Task: estimate the GW (G₀W₀@HSE06) result for trigonal K3Ta2PO9 [P-3m1].
Answer: computed bandgap 4.28 eV

Q: What does r2SCAN meta-GGA give for tetragonal MgYNO [P4/mmm]?
A: The computed bandgap is 1.55 eV.

Task: estimate the CAM-B3LYP result for tetragonal InGa2AlSb4 [P-42m] (+2% biaxial strain in the (001) plane, other dimensions held).
Answer: computed bandgap 2.46 eV

Task: estimate the HSE06 hybrid DFT result for MgAg4P2 [P42/mnm].
Answer: computed bandgap 0.00 eV

Q: What does SCAN give for Be2Mg2STe3 [P-4m2]?
A: The computed bandgap is 2.33 eV.

Q: What does HSE06 hybrid DFT give for tetragonal Cs2Na2Mg4SbAs3 [I4mm]?
A: The computed bandgap is 1.48 eV.

Q: What does PBEsol+D3 give for trigonal NaGeAs [P3m1]?
A: The computed bandgap is 0.21 eV.

Task: estimate the HSE06 hybrid DFT result for trigonal PbCd3S2Te2 [P3m1].
Answer: computed bandgap 1.13 eV

Task: estimate the HSE06 hybrid DFT result for W2Ga [Fmmm].
Answer: computed bandgap 0.00 eV

Q: What does r2SCAN meta-GGA give for orthorhombic TaWB [Cmcm]?
A: The computed bandgap is 0.00 eV.

Q: What does BEEF-vdW give for tetragonal W4Rh [I4/mmm]?
A: The computed bandgap is 0.00 eV.

Task: estimate the HSE06 hybrid DFT result for ramsdellite titanium(IV) oxide [Pnma].
Answer: computed bandgap 4.13 eV
When TiO2 (phase not stated) is measured, the band gap is 3.1 eV (approximate).

Task: estimate the HISS result for tetragonal SrCu2GeSi [I4mm].
Answer: computed bandgap 0.00 eV

Task: estimate the HSE06 hybrid DFT result for orthorhombic Na2TiSe3 [Imm2] (on the lattice of Ag2TiSe3).
Answer: computed bandgap 2.54 eV

Task: estimate the HSE06 hybrid DFT result for monoclinic hafnium(IV) oxide [P2_1/c] (+2% uniaxial strain along [001]).
Answer: computed bandgap 5.72 eV
Measurements on unstrained HfO2 (monoclinic, P21/c) find a band gap of 5.8 eV.

Task: estimate the HSE06 hybrid DFT result for half-Heusler HfCoBi [F-43m].
Answer: computed bandgap 1.22 eV